Relaxed structures from a DFT study of As on Ge's site next to B on Ge's site in Ge (Fd-3m); at the measured lattice

They can include metastable forms, forms that only their symmetry keeps from distorting, and reference structures, such as a clean host or a free molecule. Many lattices were held, and may come from another functional. Learned potentials proposed many of the starting structures, and made any amorphous part.

A supercell with the defect (1 As, 1 B and 62 Ge atoms), relaxed in r2SCAN:
64
Lattice="-11.3141 0.0001 0 -0.0001 11.3155 0 0 0 -11.3156" pbc="T T T"
Ge -4.91 0.643 -10.588
Ge -10.638 0.676 -10.587
Ge -7.782 3.533 -10.601
Ge -2.129 3.538 -10.6
Ge -10.671 6.405 -10.588
Ge -4.902 6.413 -10.625
Ge -7.776 9.186 -10.6
B -2.143 9.172 -10.587
Ge -0.86 7.944 -9.358
Ge -3.37 10.456 -9.359
Ge -6.341 2.099 -9.197
Ge -0.733 2.112 -9.179
Ge -9.215 4.974 -9.197
Ge -3.538 4.966 -9.191
Ge -6.348 7.777 -9.191
Ge -9.202 10.582 -9.179
Ge -2.142 0.643 -7.819
Ge -7.781 0.708 -7.786
Ge -10.606 3.533 -7.786
Ge -4.947 3.534 -7.782
Ge -7.78 6.367 -7.782
Ge -2.105 6.413 -7.827
Ge -10.671 9.173 -7.819
Ge -4.902 9.21 -7.827
Ge -9.189 2.125 -6.368
Ge -3.533 2.099 -6.388
Ge -6.362 4.952 -6.367
Ge -0.707 4.971 -6.386
Ge -9.215 7.782 -6.388
Ge -3.538 7.777 -6.38
Ge -6.343 10.609 -6.386
Ge -0.711 10.604 -6.368
Ge -10.61 0.704 -4.958
Ge -7.776 3.538 -4.952
Ge -2.129 9.186 -4.953
Ge -4.944 0.708 -4.948
Ge -2.129 3.533 -4.948
Ge -10.607 6.371 -4.948
Ge -4.947 6.367 -4.949
Ge -7.781 9.186 -4.948
Ge -6.361 2.125 -3.539
Ge -0.696 2.104 -3.518
Ge -9.189 4.954 -3.539
Ge -3.532 4.974 -3.513
Ge -6.341 7.783 -3.513
Ge -0.733 7.765 -3.526
Ge -9.21 10.619 -3.518
Ge -3.55 10.583 -3.526
Ge -7.771 0.704 -2.119
Ge -2.142 0.676 -2.091
Ge -10.61 3.544 -2.119
Ge -4.943 3.533 -2.122
Ge -7.781 6.371 -2.122
Ge -2.142 6.405 -2.058
Ge -10.638 9.173 -2.091
Ge -4.91 9.173 -2.058
Ge -9.211 2.103 -0.718
Ge -3.55 2.112 -0.681
Ge -6.343 4.972 -0.707
Ge -0.711 4.954 -0.703
Ge -9.202 7.765 -0.681
Ge -6.361 10.604 -0.703
Ge -3.37 7.945 -0.554
As -0.874 10.442 -0.54

A supercell with the defect (1 As, 1 B and 62 Ge atoms), relaxed in HSE06:
64
Lattice="-11.3141 0.0001 0 -0.0001 11.3155 0 0 0 -11.3156" pbc="T T T"
Ge -4.909 0.642 -10.588
Ge -10.639 0.675 -10.591
Ge -7.781 3.533 -10.599
Ge -2.128 3.539 -10.602
Ge -10.672 6.406 -10.588
Ge -4.9 6.415 -10.622
Ge -7.776 9.187 -10.602
B -2.138 9.178 -10.592
Ge -0.863 7.949 -9.363
Ge -3.367 10.452 -9.363
Ge -6.341 2.098 -9.197
Ge -0.732 2.113 -9.182
Ge -9.216 4.974 -9.197
Ge -3.538 4.964 -9.191
Ge -6.351 7.777 -9.191
Ge -9.202 10.583 -9.181
Ge -2.142 0.642 -7.82
Ge -7.782 0.706 -7.784
Ge -10.608 3.533 -7.784
Ge -4.949 3.533 -7.78
Ge -7.782 6.366 -7.781
Ge -2.107 6.415 -7.83
Ge -10.672 9.173 -7.82
Ge -4.9 9.208 -7.829
Ge -9.19 2.124 -6.367
Ge -3.533 2.098 -6.388
Ge -6.364 4.951 -6.366
Ge -0.71 4.972 -6.386
Ge -9.216 7.782 -6.388
Ge -3.538 7.777 -6.378
Ge -6.342 10.606 -6.386
Ge -0.71 10.606 -6.369
Ge -10.61 0.704 -4.956
Ge -7.779 3.536 -4.951
Ge -2.128 9.187 -4.953
Ge -4.945 0.706 -4.947
Ge -2.131 3.533 -4.948
Ge -10.608 6.369 -4.947
Ge -4.949 6.365 -4.948
Ge -7.781 9.184 -4.948
Ge -6.362 2.124 -3.538
Ge -0.697 2.105 -3.519
Ge -9.19 4.953 -3.538
Ge -3.533 4.973 -3.512
Ge -6.341 7.782 -3.512
Ge -0.732 7.768 -3.527
Ge -9.209 10.618 -3.519
Ge -3.547 10.584 -3.526
Ge -7.773 0.704 -2.118
Ge -2.138 0.675 -2.089
Ge -10.611 3.541 -2.118
Ge -4.945 3.532 -2.12
Ge -7.782 6.369 -2.12
Ge -2.142 6.406 -2.057
Ge -10.639 9.177 -2.089
Ge -4.909 9.173 -2.057
Ge -9.209 2.105 -0.717
Ge -3.547 2.112 -0.682
Ge -6.342 4.972 -0.704
Ge -0.71 4.955 -0.705
Ge -9.202 7.768 -0.682
Ge -6.36 10.606 -0.705
Ge -3.366 7.949 -0.551
As -0.871 10.445 -0.543

A supercell with the defect (1 As, 1 B and 62 Ge atoms), relaxed in PBEsol:
64
Lattice="-11.3141 0.0001 0 -0.0001 11.3155 0 0 0 -11.3156" pbc="T T T"
Ge -4.908 0.639 -10.588
Ge -10.641 0.673 -10.589
Ge -7.782 3.533 -10.599
Ge -2.129 3.538 -10.601
Ge -10.675 6.407 -10.588
Ge -4.9 6.415 -10.627
Ge -7.777 9.186 -10.601
B -2.145 9.171 -10.586
Ge -0.864 7.952 -9.365
Ge -3.363 10.451 -9.366
Ge -6.339 2.098 -9.197
Ge -0.732 2.112 -9.181
Ge -9.216 4.976 -9.197
Ge -3.537 4.966 -9.192
Ge -6.349 7.778 -9.192
Ge -9.202 10.584 -9.18
Ge -2.142 0.639 -7.822
Ge -7.782 0.708 -7.785
Ge -10.607 3.533 -7.785
Ge -4.948 3.534 -7.782
Ge -7.78 6.367 -7.782
Ge -2.103 6.415 -7.83
Ge -10.675 9.173 -7.821
Ge -4.9 9.212 -7.83
Ge -9.189 2.125 -6.368
Ge -3.532 2.099 -6.39
Ge -6.363 4.952 -6.366
Ge -0.707 4.972 -6.386
Ge -9.216 7.783 -6.39
Ge -3.537 7.778 -6.38
Ge -6.343 10.609 -6.386
Ge -0.71 10.606 -6.367
Ge -10.61 0.705 -4.957
Ge -7.778 3.537 -4.951
Ge -2.129 9.187 -4.952
Ge -4.944 0.707 -4.948
Ge -2.131 3.533 -4.948
Ge -10.607 6.37 -4.948
Ge -4.948 6.367 -4.949
Ge -7.781 9.184 -4.948
Ge -6.361 2.125 -3.539
Ge -0.697 2.104 -3.518
Ge -9.189 4.954 -3.539
Ge -3.532 4.975 -3.512
Ge -6.339 7.783 -3.512
Ge -0.731 7.767 -3.527
Ge -9.21 10.618 -3.518
Ge -3.548 10.584 -3.527
Ge -7.772 0.705 -2.119
Ge -2.14 0.674 -2.088
Ge -10.61 3.542 -2.119
Ge -4.944 3.533 -2.122
Ge -7.782 6.371 -2.122
Ge -2.142 6.407 -2.054
Ge -10.64 9.175 -2.088
Ge -4.908 9.173 -2.054
Ge -9.211 2.104 -0.717
Ge -3.549 2.112 -0.682
Ge -6.343 4.972 -0.707
Ge -0.71 4.953 -0.704
Ge -9.202 7.766 -0.682
Ge -6.361 10.606 -0.704
Ge -3.363 7.952 -0.55
As -0.884 10.431 -0.53

A supercell with the defect (1 As, 1 B and 62 Ge atoms), relaxed in RPBE:
64
Lattice="-11.3141 0.0001 0 -0.0001 11.3155 0 0 0 -11.3156" pbc="T T T"
Ge -4.907 0.638 -10.585
Ge -10.641 0.673 -10.592
Ge -7.781 3.533 -10.6
Ge -2.128 3.538 -10.601
Ge -10.676 6.407 -10.585
Ge -4.898 6.417 -10.628
Ge -7.776 9.187 -10.601
B -2.14 9.175 -10.59
Ge -0.867 7.954 -9.368
Ge -3.361 10.448 -9.368
Ge -6.339 2.098 -9.198
Ge -0.732 2.112 -9.18
Ge -9.216 4.975 -9.198
Ge -3.538 4.966 -9.191
Ge -6.349 7.777 -9.191
Ge -9.203 10.583 -9.18
Ge -2.144 0.638 -7.822
Ge -7.782 0.707 -7.786
Ge -10.607 3.532 -7.786
Ge -4.948 3.534 -7.782
Ge -7.78 6.367 -7.782
Ge -2.102 6.417 -7.831
Ge -10.676 9.171 -7.822
Ge -4.898 9.214 -7.831
Ge -9.19 2.125 -6.367
Ge -3.532 2.098 -6.389
Ge -6.363 4.952 -6.366
Ge -0.708 4.972 -6.386
Ge -9.216 7.783 -6.389
Ge -3.538 7.777 -6.38
Ge -6.343 10.608 -6.386
Ge -0.71 10.606 -6.367
Ge -10.609 0.705 -4.957
Ge -7.778 3.537 -4.951
Ge -2.128 9.187 -4.953
Ge -4.944 0.707 -4.947
Ge -2.13 3.534 -4.948
Ge -10.607 6.371 -4.947
Ge -4.948 6.367 -4.949
Ge -7.781 9.185 -4.948
Ge -6.361 2.125 -3.538
Ge -0.698 2.104 -3.518
Ge -9.19 4.953 -3.538
Ge -3.532 4.975 -3.512
Ge -6.34 7.783 -3.512
Ge -0.732 7.766 -3.526
Ge -9.21 10.617 -3.518
Ge -3.549 10.583 -3.526
Ge -7.772 0.705 -2.119
Ge -2.138 0.673 -2.088
Ge -10.609 3.543 -2.119
Ge -4.944 3.532 -2.121
Ge -7.782 6.371 -2.121
Ge -2.144 6.408 -2.053
Ge -10.641 9.177 -2.088
Ge -4.907 9.171 -2.053
Ge -9.211 2.103 -0.716
Ge -3.549 2.111 -0.681
Ge -6.342 4.972 -0.706
Ge -0.71 4.953 -0.704
Ge -9.203 7.766 -0.681
Ge -6.361 10.606 -0.704
Ge -3.361 7.954 -0.546
As -0.883 10.432 -0.531
